DFT results

Calculations on gaseous TeMe(OtBu) (name: (tert-butoxo)(methyl)tellurium) with ωB97M-V//ωB97X-D3(BJ) yield a Te 5p share of the extra electron's orbital in the relaxed anion of 65 %, a O 2p share of the extra electron's orbital in the relaxed anion of 23 % and a root-mean-square radius of the extra electron's orbital in the relaxed anion of 2.1 Å.